Simulation summary

the reaction Ir(CH2CHCH2)3* + H* → Ir(CH2CHCH2)2* + CH3CHCH2* on Ir(211)
functional: optB88-vdW//rev-vdW-DF2
remark: the same calculation in rev-vdW-DF2 missed its lab check; a much lower path may exist; only an estimate, as no saddle converged
activation barrier from the separately adsorbed reactants: 1.72 eV

dissociative (e,2e) reaction of gas-phase SnHI leading to neutral SnI and the H⁺ ion
functional: PBE0-D3(BJ)//ωB97X-D3(BJ)
remark: not checked against measurements
thermochemical threshold energy at 0 K: 16.02 eV